First-principles data

When an F atom (bonded to O of the surface; accepting an H bond from O) of reacted F2 (split into FHO (with OH from the slab, with no bond to the surface) and F (on Si)) on OH-terminated α-quartz SiO2(0001) with 9.7 OH nm⁻² as geminal silanols (coverage 0.70 per nm²) is calculated with r2SCAN+rVV10 (remark: other products may be lower), the r(F_ads–O_surf) is 1.44 Å, the H···A hydrogen-bond length (accepted from O) is 1.83 Å and the height above the topmost non-hydrogen atom of the adsorbate-free surface is 1.9 Å.